vdW-DF3-opt2 predicts that a freestanding sheet of ordered PbSe₀.₅Te₀.₅ (remark: doubtful) has an IP of 4.67 eV.